Simulation summary

According to DFT (r2SCAN), SrHf4(PO4)6 (space group R-3) (at 300 K) has a 90% quantile of the κ_L-weighted phonon frequency distribution of 173 cm-1.
According to DFT (r2SCAN), alpha-europium(II) metaborate (at 300 K) has a 50% quantile of the κ_L-weighted phonon frequency distribution of 203 cm-1 and a 90% quantile of the κ_L-weighted phonon frequency distribution of 823 cm-1.
According to DFT (r2SCAN), silicon(IV) oxide (space group I-42d) (at 600 K) has a 50% quantile of the κ_L-weighted phonon frequency distribution of 125 cm-1 and a 90% quantile of the κ_L-weighted phonon frequency distribution of 384 cm-1.
According to DFT (r2SCAN), beta-Cu2V2O7 (space group C2/c) (at 300 K) has a 90% quantile of the κ_L-weighted phonon frequency distribution of 279 cm-1.